amorphous mixed oxide of indium, gallium and zinc in the atomic proportions 1:1:2, Zn atom (bonded to 4 O; 2.60 Å from the defect) at interstitial H (charge +1; as a hydroxyl; nearest metals Ga at 2.3 Å, Zn at 2.4 Å, Zn at 2.5 Å, Zn at 2.6 Å and In at 3.1 Å) by HSE06 on r2SCAN geometries (remark: such values missed their lab check; a learned potential made the glass) -> zinc-67 quadrupolar coupling C_Q 31.1 MHz
amorphous In-Ga-Zn oxide (In:Ga:Zn = 4:2:3), Zn atom (bonded to 4 O; 2.32 Å from the defect) at interstitial H (charge +1; as a hydroxyl; nearest metals Zn at 2.3 Å, In at 2.6 Å, In at 2.6 Å, Zn at 2.6 Å and In at 3.0 Å) by LAK on r2SCAN geometries (remark: such values missed their lab check; a learned potential made the glass; the structure isn't a minimum in HSE06; includes a lasting rearrangement of the glass) -> zinc-67 quadrupolar coupling C_Q 27.7 MHz
underdense amorphous InGaZnO4 of density 5.53 g/cm³, Zn atom (bonded to 4 O; 2.68 Å from the defect) at an O vacancy holding two H (charge +2; as one H on metal and a hydroxyl; the missing O was bonded to 2 In and 1 Zn; nearest metals In at 2.1 Å, In at 2.1 Å, Zn at 2.6 Å, Zn at 3.6 Å and Zn at 3.6 Å) by LAK on r2SCAN geometries (remark: such values missed their lab check; a learned potential made the glass) -> zinc-67 quadrupolar coupling C_Q 27.4 MHz
amorphous Ga-Zn-O with Ga:Zn = 5:1, Zn atom (bonded to 4 O at 1.92 to 2.08 Å) (the lower in coupling of 2 such), quenched, defect-free, sample ID 2 by r2SCAN with semicore states (remark: such values missed their lab check; a learned potential made the glass) -> zinc-67 quadrupolar coupling C_Q -15.1 MHz
amorphous mixed oxide of indium, gallium and zinc in the atomic proportions 1:1:4, Zn atom (bonded to 4 O; 3.45 Å from the defect) at an O vacancy (charge 0; the missing O was bonded to 1 Ga and 3 Zn; nearest metals Zn at 1.5 Å, Ga at 1.6 Å, Zn at 2.2 Å, Zn at 2.6 Å and Zn at 2.8 Å) by LAK on r2SCAN geometries (remark: such values missed their lab check; a learned potential made the glass; includes a lasting rearrangement of the glass) -> zinc-67 quadrupolar coupling C_Q 15.4 MHz
amorphous mixed oxide of indium, gallium and zinc in the atomic proportions 2:1:1, Zn atom (bonded to 4 O; 3.48 Å from the defect) at an O vacancy (charge 0; the missing O was bonded to 1 In, 1 Ga and 1 Zn; nearest metals Ga at 1.5 Å, In at 1.7 Å, Zn at 2.0 Å, Ga at 3.1 Å and Zn at 3.5 Å) by r²SCAN (remark: such values missed their lab check; a learned potential made the glass) -> zinc-67 quadrupolar coupling C_Q 12.0 MHz, EFG tensor asymmetry 0.76
amorphous In-Ga-Zn oxide (In:Ga:Zn = 4:1:1), Zn atom (bonded to 4 O at 1.97 to 2.05 Å), defect-free, quenched sample 4 by r2SCAN with semicore states (remark: such values missed their lab check; a learned potential made the glass) -> zinc-67 quadrupolar coupling C_Q -17.0 MHz
amorphous Ga-Zn-O with Ga:Zn = 1:5, Zn atom (bonded to 4 O at 1.88 to 2.09 Å), quenched, defect-free, sample ID 1 by r²SCAN (remark: such values missed their lab check; a learned potential made the glass) -> zinc-67 quadrupolar coupling C_Q -24.6 MHz, EFG tensor asymmetry 0.29
amorphous mixed oxide of indium, gallium and zinc in the atomic proportions 1:3:2, Zn atom (bonded to 4 O at 1.94 to 2.04 Å), quenched, defect-free, sample ID 2 by r²SCAN (remark: such values missed their lab check; a learned potential made the glass) -> zinc-67 quadrupolar coupling C_Q 15.7 MHz, EFG tensor asymmetry 0.33
amorphous In-Ga-Zn oxide (In:Ga:Zn = 1:2:1), Zn atom (bonded to 4 O; 2.47 Å from the defect) at interstitial H (charge -1; as a hydroxyl; nearest metals Ga at 2.4 Å, Zn at 2.5 Å, Zn at 2.5 Å, In at 2.6 Å and Ga at 2.8 Å) by HSE06 on r2SCAN geometries (remark: such values missed their lab check; a learned potential made the glass; metals trap two of the electrons, and in HSE06 such forms are almost never as stable as charge +1) -> zinc-67 quadrupolar coupling C_Q -20.8 MHz
amorphous In-Zn-O with In:Zn = 1:3, Zn atom (bonded to 4 O at 1.92 to 2.05 Å) (the higher in coupling of 2 such), quenched, defect-free, sample ID 2 by HSE06 on r2SCAN geometries (remark: such values missed their lab check; a learned potential made the glass) -> zinc-67 quadrupolar coupling C_Q 21.1 MHz
amorphous In-Zn-O with In:Zn = 2:1, Zn atom (bonded to 5 O; 3.44 Å from the defect) at an O vacancy holding one H (charge -1; as H on metal; the missing O was bonded to 3 In and 1 Zn; nearest metals Zn at 1.8 Å, In at 1.8 Å, In at 2.2 Å, Zn at 2.9 Å and In at 3.2 Å) by HSE06 on r2SCAN geometries (remark: such values missed their lab check; a learned potential made the glass; it may ionize in a larger cell; metals trap two of the electrons, and in HSE06 such forms are almost never as stable as charge +1) -> zinc-67 quadrupolar coupling C_Q 14.7 MHz
amorphous mixed oxide of indium, gallium and zinc in the atomic proportions 2:1:2, Zn atom (bonded to 5 O; 3.73 Å from the defect) at an O vacancy holding one H (charge +1; as H on metal; the missing O was bonded to 2 In, 1 Ga and 1 Zn; nearest metals Zn at 1.9 Å, In at 2.2 Å, Ga at 2.4 Å, In at 2.6 Å and Zn at 3.1 Å) by LAK on r2SCAN geometries (remark: such values missed their lab check; a learned potential made the glass) -> zinc-67 quadrupolar coupling C_Q 13.7 MHz
amorphous mixed oxide of indium, gallium and zinc in the atomic proportions 1:3:6, Zn atom (neighbours O at 1.89, 1.90 and 1.98 Å; nearest metal Ga at 2.71 Å; 2.4 Å from the defect) at an O vacancy (charge +2; the missing O was bonded to 1 Ga and 3 Zn; nearest metals Zn at 1.9 Å, Zn at 2.4 Å, Ga at 2.8 Å, Zn at 3.0 Å and Zn at 3.1 Å) by LAK on r2SCAN geometries (remark: such values missed their lab check; a learned potential made the glass) -> zinc-67 quadrupolar coupling C_Q 48.3 MHz, EFG tensor asymmetry 0.43
amorphous In-Zn oxide (In:Zn = 1:1), Zn atom (bonded to 4 O at 1.92 to 2.09 Å), defect-free, quenched sample 4 by LAK on r2SCAN geometries (remark: such values missed their lab check; a learned potential made the glass) -> zinc-67 quadrupolar coupling C_Q -23.5 MHz
amorphous In-Ga-Zn oxide (In:Ga:Zn = 3:1:2), Zn atom (neighbours O at 1.85, 1.89 and 1.96 Å; nearest metal Zn at 2.98 Å; 2.19 Å from the defect) at an O vacancy (charge +2; the missing O was bonded to 1 In and 2 Zn; nearest metals Zn at 2.2 Å, In at 2.6 Å, Zn at 2.9 Å, Zn at 3.2 Å and In at 3.2 Å) by HSE06 on r2SCAN geometries (remark: such values missed their lab check; a learned potential made the glass) -> zinc-67 quadrupolar coupling C_Q 55.0 MHz, EFG tensor asymmetry 0.34
amorphous Ga-Zn-O with Ga:Zn = 1:2, Zn atom (bonded to 4 O at 1.91 to 2.08 Å), quenched, defect-free, sample ID 1 by LAK on r2SCAN geometries (remark: such values missed their lab check; a learned potential made the glass) -> zinc-67 quadrupolar coupling C_Q 16.3 MHz
amorphous Ga-Zn-O with Ga:Zn = 1:1, Zn atom (with a share of the trapped electrons; neighbours O at 1.99, 2.00 and 2.06 Å; nearest metal Ga at 2.43 Å; 1.84 Å from the defect) at an O vacancy (charge 0; the missing O was bonded to 2 Ga and 1 Zn; nearest metals Ga at 1.4 Å, Zn at 1.8 Å, Ga at 2.1 Å, Ga at 3.3 Å and Zn at 3.3 Å) by LAK on r2SCAN geometries (remark: such values missed their lab check; a learned potential made the glass) -> zinc-67 quadrupolar coupling C_Q -19.6 MHz, EFG tensor asymmetry 0.59